DFT results

Calculations on a Si vacancy (charge -2; 4.5 Å into the Si0.75Ge0.25 from the interface; nearest its centre are Ge at 1.7 Å, Si at 2.1 Å and Si at 2.1 Å) in a stack of SiO2 on Si0.75Ge0.25(110) strained to Si with PBEsol on HSE06 geometries (remark: atoms' shifts narrowly missed their lab check; one small model of the interface) yield an initial-state Ge 2p XPS shift produced by the defect at a single atomic site 1.7 Å from its center of -0.39 eV, an initial-state Si 2p core-level shift (CLS) in binding energy due to the defect for a single atom at 2.1 Å from its centre (lower in value of 2 inequivalent sites there) of -0.71 eV, a defect-induced initial-state Si 2p binding-energy shift for one atom 2.1 Å from the defect center (higher-valued of 2 site types at that distance) of -0.24 eV, an initial-state Si 2p XPS shift produced by the defect at a single atomic site 2.3 Å from its center of -1.31 eV, an initial-state Ge 2p XPS shift produced by the defect at a single atomic site 3.4 Å from its center of -0.40 eV and an initial-state Si 2p core-level shift (CLS) in binding energy due to the defect for a single atom at 3.6 Å from its centre (lower in value of 2 inequivalent sites there) of -0.39 eV.
With ωB97M-V//ωB97X-D3(BJ), we obtain for gaseous SiF3OSiF2 (remark: not checked against measurements) an adiabatic electron affinity Eea of 2.89 eV.
With r2SCAN+rVV10, we obtain for the ligand transfer F* + Si(CH3)4 → CH3* + SiF(CH3)3, which hands CH3 to a top Si atom (originally bonded to 3 O and 1 F) on crystalline SiO₂ in the α-cristobalite form, (101) face, with 4.9 F atoms/nm² (1.63 nm² surface cell) (remark: not checked against measurements) a pre-reaction adsorption energy, negative for a bound state of -0.35 eV, a reaction energy ΔE = E(separated products) − E(separated reactants) of -0.27 eV, a reaction energy to the adsorbed products, referenced to the separated reactants, excluding desorption of -0.63 eV and a ΔE_des of the gaseous product of 0.37 eV.
Calculations on gaseous nPrOH (name: 1-propanol) with binary-encounter-Bethe (BEB) theory on Hartree-Fock orbitals with an ωB97M-V threshold (remark: not checked against measurements) yield an electron-impact ionization rate constant (Maxwellian EEDF, Te = 2 eV) of 1.2e-16 m³/s, an electron-impact ionization rate constant (Maxwellian EEDF, Te = 3 eV) of 1.2e-15 m³/s, an electron-impact ionization rate constant (Maxwellian EEDF, Te = 5 eV) of 9.7e-15 m³/s and an electron-impact ionization rate constant (Maxwellian EEDF, Te = 10 eV) of 5.8e-14 m³/s.
With transition-state theory on rev-vdW-DF2//r2SCAN+rVV10, we obtain for the reaction PH3(g) → PH2* + H* (dissociative adsorption) at the two atoms of one dimer (bare Ge and bare Ge) on otherwise Cl-passivated Ge(001)-2×1 surface (2.56 nm² surface cell) (remark: r2SCAN+rVV10 missed its lab check on barriers) a log10(rate/s⁻¹) per free site from the gas at 1 Torr, 400 °C of 3.0, a log10(rate/s⁻¹) per free site from the gas at 1 Torr, 500 °C of 2.9, a log10[k(300 °C)/s⁻¹], starting from the adsorbed state of 3.0, a log10[k(400 °C)/s⁻¹], starting from the adsorbed state of 4.4 and a log10[k(500 °C)/s⁻¹], starting from the adsorbed state of 5.4.
With RPBE//rev-vdW-DF2, we obtain for NH2 adsorbed on Ru(0001) precovered with 1.3 chd per nm² (1.59 nm² cell, chd: 1,3-cyclohexadiene) (remark: the same calculation in rev-vdW-DF2 missed its lab check on clean surfaces; the search may have missed a lower arrangement of the layer) a ΔE_form (ref. NH₃(g) and H₂(g)) of -0.05 eV.
Calculations on gaseous SrBr (name: strontium monobromide) with ωB97M-V//ωB97X-D3(BJ) yield a positive-ion energy change on relaxing from the neutral's geometry of -0.02 eV and an energy change on structural relaxation of the anion after vertical electron attachment of -0.08 eV.
Calculations on the reaction O-H* + SiCl4 → O-SiCl3* + HCl (first ligand exchange) on OH-functionalized amorphous InGaZnO₄ (6.9 groups/nm²) (1.16 nm² supercell) with transition-state theory on RPBE//r2SCAN+rVV10 (remark: r2SCAN+rVV10 missed its lab check on barriers; a higher saddle may lie on the way; one patch of a glass that a learned potential made) yield a log10(r/s⁻¹) per free site from the gas at 1 Torr and 400 °C of -3.4.
With HSE06+rVV10 on r2SCAN+rVV10 geometries, we obtain for Cd adatom on a free-standing 1H-WS₂ monolayer with a V_S2 column vacancy (top and bottom S of the same column missing) (remark: not checked against measurements) an out-of-plane migration barrier through the layer from the landing site of 4.66 eV.
With r2SCAN+rVV10, we obtain for the reaction Si-H* + MoCl5 → Si-MoCl4* + HCl at a full inhibitor layer of butylphosphonic acid (bound by BuPO3H2 + H* → PC4H10O3* + H2; 5.1 per nm²), less one molecule per cell, on dimerized Si(100)-(2×1) surface saturated with one H atom per dimer atom (1.18 nm² supercell) (remark: not checked against measurements; a higher saddle may lie on the way; an unconfirmed saddle) a TS energy relative to separated reactants of 2.25 eV, an ETS − EIS, with the adsorbed state as initial state (IS) of 2.93 eV and a ΔETS = ETS(with inhibitor) − ETS(without inhibitor), best site on each surface of 2.23 eV.
Calculations on the reaction Si-H + CH3OH → Si-OCH3 + H2 of one molecule with one Si-H bond in hydrogenated amorphous silicon nitride (SiN:H) with 20% H (modelled as Si44N62H26) (at one 1.48 Å bond picked for a low transition state, with the attacked Si bonded to 1 H and 3 N, and the leaving H to 1 Si) with rev-vdW-DF2 on r2SCAN+rVV10 geometries (remark: barely checked against measurements; the glass is a bond-switching model; probably about 0.2 eV too low, to judge by coupled cluster on molecules) yield a barrier height ΔE‡ relative to the infinitely separated molecule and glass of 0.68 eV and an Ea (from the molecule's lowest state next to the bond) of 1.53 eV.
With detailed balance with unit sticking on RPBE//rev-vdW-DF2, we obtain for Si₂H₆ adsorbed on CoSi(100) exposing both Co and Si atoms (remark: the same calculation in rev-vdW-DF2 missed its lab check on binding energies; some starts fell apart, so it may be short-lived) a log₁₀ of the desorption rate coefficient in s⁻¹ at 200 °C of 3.3, a log₁₀ of the desorption rate coefficient in s⁻¹ at 300 °C of 5.6 and a log₁₀ of the desorption rate coefficient in s⁻¹ at 400 °C of 7.3.
Calculations on the aqueous cleavage of the Si-N bond of Si(NH2)2F-NHSiH3 (a cluster model of silicon nitride) by H2O2 (keeping its O-O bond) (1 M etchant, 3 more waters treated explicitly, associative channel) with ωB97M-V/C-PCM//B3LYP-D4 (remark: this method missed its lab check) yield a G(product complex) − G(separated reactants) at 25 °C of -29.6 kJ/mol.
Calculations on a Cᵢ center in beta-silicon nitride (total magnetization (μB): 0 for q = +2, 1 for q = +1) with DD-r2SCAN (remark: such values missed their lab check) yield a vertical luminescence energy for conduction-band electron capture, initial defect charge +2 of 3.99 eV, a vertical optical ionization energy, electron to the conduction band, initial charge state +1 of 6.68 eV, a vertical emission energy for recombination of a valence band hole with the defect in charge state +1 of 0.27 eV and a vertical hole photoionization energy of the defect in charge state +2 of 2.96 eV.
Calculations on H2O adsorbed on a full inhibitor layer of ethanethiol (bound by EtSH → C2H5S* + ½ H2; 6.1 per nm²) on clean (111) facet of Cu (1.48 nm² supercell) with optB88-vdW//r2SCAN+rVV10 (remark: r2SCAN+rVV10 missed its lab check on layers' densities and losses) yield an adsorption energy of the intact molecule, negative when bound of -0.14 eV.
Calculations on the reaction Hf(NEtMe)4 → Hf(NEtMe)3* + NEtMe* (Hf(NEtMe)4 = tetrakis(ethylmethylamido)hafnium) at a full inhibitor layer of acetic acid (bound by AcOH → C2H3O2* + ½ H2; 7.4 per nm²), less one molecule per cell, on clean (110) facet of W (at a gas pressure of 10 Pa, in a 1.48 nm² simulation cell) with transition-state theory on r2SCAN+rVV10 (remark: not checked against measurements; from a constrained structure, not a true saddle; the final products' energy is unknown; the inhibitors move aside, over an unknown barrier; with estimated vibrations) yield a log10(r_net / s⁻¹) per site at 150 °C, competing reactions neglected of -57.0, a log10(r_net / s⁻¹) per site at 250 °C, competing reactions neglected of -47.4 and a log10(r_net / s⁻¹) per site at 350 °C, competing reactions neglected of -40.9.